According to r2SCAN, La3Zn2Sn2 (Immm) has an a of 4.473 Å, a lattice parameter b of 4.632 Å and a c-axis lattice parameter of 19.38 Å.
At the r²SCAN+rVV10 level, a Sb dopant on a S site (SbS) (6-fold site) in rhombohedral PbSnS2 (R3m) (1-in-14 replacement) shows an a of 4.021 Å, a c-axis lattice parameter of 22.58 Å, a mean dopant–neighbour distance over the 6 closest atoms of 3.089 Å and a relative change in volume per atom of 0.726 %.